Calculated properties

a (110)-oriented CeBiHf6Si8O32 surface [I-42m] (on: anion) was studied in DFT-r2SCAN, where its E_ads(CH3) on an anion equals -1.19 eV.

a (100)-oriented K7Mo3O13 surface [P-1] (on: anion) was studied in r2SCAN+U, where its E_ads(CH3) on an anion equals -1.39 eV.